- hexagonal hafnium tantalum boride HfTaB₄ in P6/mmm, hexagonal: DFT (r2SCAN) density 11.77 g/cm³, energy above competing phases 22 meV/atom, cohesive energy 7.39 eV/atom, states at Fermi level 0.21 per eV per atom